First-principles data

Q: What does DFT-r2SCAN give for an ordinary Si-Si bond with one extra O, near the interface of SiO2 with Si(001) (in the amorphous SiO2, 0.2 Å away from interface 2) (remark: one site in one model; not checked against measurements)?
A: The passivation energy relative to O2 molecules (negative if exothermic) with the Fermi level at Si midgap is -4.21 eV and the passivation energy using H2O, liberating H2, negative when exothermic, with EF at gap centre of Si is -1.73 eV.